According to HSE06 hybrid DFT, a TiLaSbO6(10-12) slab in P-31c (2 O termination above 2 O and TiSb, from the bulk band edges) has an IP of 8.3 eV.